Sn2S3Te, neutral Te vacancy in a sheet, 36-atom cell, from the pure elements
functional: r2SCAN
energy of formation: 1.5 eV